Calculated properties

RhSn(110) (P2$_1$3, cubic), terminated by Sn over RhSn
functional: r2SCAN meta-GGA
tensile surface stress averaged over directions: 2.7 N/m

BaSrZn(001) (I4mm, tetragonal), terminated by Ba over Zn
functional: r2SCAN meta-GGA
work function: 2.57 eV

ordered Hf$_{0.125}$Ti$_{0.875}$N(110) (Fm$\bar{3}$m, cubic), terminated by a half-occupied layer of Ti$_4$N$_4$ over HfTi$_3$N$_4$
functional: r2SCAN meta-GGA
surface energy: 2.95 J/m²

CaMgSi (Pnma), P on Si's site, in the growth that favours it most
functional: r2SCAN with HSE06 band edges
formation energy with Fermi level in mid gap: 0.31 eV

C14H20N2NaO2P (Cc), neutral N vacancy, site 4a at 0.45 0.53 0.14, N-rich
functional: r2SCAN+rVV10
formation energy: 2.93 eV

RhSbS$_3$ (Pnma, orthorhombic), antisite sulfur on the antimony sublattice (S$_\text{Sb}$)
functional: r2SCAN with HSE06 band edges
zero phonon line (electron capture at charge +1): 0.76 eV
relaxation energy (electron capture at charge +1): 0.43 eV
mean phonon energy (electron capture at charge +1): 15 meV
lower bound on the Huang Rhys factor (electron capture at charge +1): 29.7
classical barrier to nonradiative capture (electron capture at charge +1): 0.06 eV

InSbS$_3$(101) (Pnma, orthorhombic), terminated by Sb over S and S, from the bulk band edges
functional: HSE06 hybrid DFT
ionization potential: 5.28 eV

PdP$_2$O$_6$ (Pmna, orthorhombic), neutral oxygen vacancy defect (Vac$_\text{O}$), site 8i at 0.11 0.26 0.83, O-rich
functional: r2SCAN meta-GGA
unrelaxed formation energy: 4.47 eV
change of net moment: 0.0 μB

chalcopyrite CuInSe2 (I-42d), Cu vacancy, in the growth that favours it most
functional: r2SCAN with HSE06 band edges
formation energy with Fermi level at valence band top (charge 0): 0.43 eV
formation energy with Fermi level at valence band top (charge -1): 0.47 eV

Cu2MgSSiTe3(110) (Cm), outermost layer half a layer of Mg, subsurface Te, from the bulk band edges
functional: r2SCAN+rVV10
electron affinity: 4.17 eV

Li$_8$N$_2$Te (I4$_1$md, tetragonal), sulfur atom occupying a nitrogen lattice site (S$_\text{N}$), in the growth that favours it most
functional: r2SCAN with HSE06 band edges
remark: further charges may be stable
formation energy with Fermi level at valence band top (charge +1): -0.99 eV
formation energy with Fermi level at valence band top (charge 0): 2.37 eV

Ca$_3$Ga$_2$Si$_3$O$_{12}$ garnet(110), terminated by a half-occupied layer of Ga$_2$O$_2$ over O, 2 O, CaSi, 2 O, CaSi, 2 O, CaSi, 2 O, O, Ga$_2$O$_2$ and O
functional: r2SCAN meta-GGA
calculated gap at face: 3.76 eV

Ga$_2$Si$_2$O$_7$ (P2$_1$/c, monoclinic), tin atom occupying a gallium lattice site (Sn$_\text{Ga}$), in the growth that favours it most
functional: r2SCAN with HSE06 band edges
formation energy with Fermi level at valence band top (charge +1): -2.69 eV
formation energy with Fermi level at valence band top (charge 0): 1.74 eV
formation energy with Fermi level at valence band top (charge -1): 6.21 eV

Rb$_2$Li$_2$SiO$_4$ (P$\bar{1}$, triclinic), silicon vacancy defect (Vac$_\text{Si}$)
functional: HSE06 hybrid DFT
remark: further charges may be stable
transition level above valence band (-1/-2): 2.85 eV
transition level below conduction band (-1/-2): 2.88 eV
transition level above valence band (-2/-4): 4.72 eV
transition level below conduction band (-2/-4): 1.01 eV

CaCuP$_2$O$_7$ (P2$_1$/c, monoclinic)
functional: r2SCAN meta-GGA
energy above hull: 0.0 meV/atom
cohesive energy: 5.39 eV/atom
density: 3.56 g/cm³

LaB$_6$(110) (Pm$\bar{3}$m, cubic), terminated by a half-occupied layer of LaB$_2$ over 2 B
functional: r2SCAN meta-GGA
work function: 3.46 eV
observed: work function = 2.5 eV (single crystal, (110) face)